{"formula": "Hf2NbTe2", "sg": "I4/mmm", "xc": "vdW-DF3-opt2", "formation energy [eV/atom]": -0.6}
{"formula": "Ag2SiP2", "sg": "I-42d", "xc": "DFT-r2SCAN", "formation energy [eV/atom]": -0.1}
{"formula": "H2ORb2", "sg": "Cm", "xc": "r²SCAN+rVV10", "formation energy [eV/atom]": -1.0}
{"formula": "Cs2BIBr6", "sg": "C2/c", "xc": "r²SCAN+rVV10", "formation energy [eV/atom]": -1.1}